r²SCAN with semicore states run on InGaZnO4 in the amorphous phase, O atom (bonded to 1 In, 1 Ga and 2 Zn at 1.86 to 2.24 Å), sample 7, generated by quenching, no defect introduced (remark: such values missed their lab check; a learned potential made the glass; the sign means little, as η is near 1) finished: quadrupole coupling C_Q of ¹⁷O = -1.14 MHz
r²SCAN run on amorphous gallium-zinc oxide (1:1 Ga:Zn), O atom (bonded to 3 Ga at 1.80 to 1.88 Å), sample 2, generated by quenching, no defect introduced (remark: such values missed their lab check; a learned potential made the glass) finished: quadrupole coupling C_Q of ¹⁷O = 4.58 MHz, field-gradient asymmetry η = 0.39